Computed values

potassium gold telluride (KAuTe2) in P4/mbm by r²SCAN+rVV10, averaged at 300 K → mean hole mass 1.10 mₑ
yttrium bismuth telluride (YBiTe3) in R3m by r²SCAN+rVV10 → electron mass in the lightest direction 0.77 mₑ, electron mass in the heaviest direction 0.96 mₑ, density-of-states mass of the electrons 1.64 mₑ, electrons' distance to the next band at their edge 0.25 eV, electrons' least distance to the next band, among the states near their edge 0.18 eV, hole mass in the lightest direction 0.55 mₑ
titanium iridium boride (Ti2IrB2) in Cmmm by DFT (PBEsol) → phonon-limited resistivity at 300 K 19 μΩ cm
MoH in P63/mmc by isotropic Eliashberg theory in r²SCAN → superconducting temperature by isotropic Eliashberg theory in r2SCAN 3.1 K